PET-OMAD-S (machine-learned potential) predicts that Zr3Pd5AuAl3 [Imm2] (remark: doubtful: the cell and its end members may not have kept one structure) has a mixing energy relative to ZrAu<sub>2</sub>Al and ZrPd<sub>2</sub>Al in the Fm-3m structure of -1.390 meV per atom.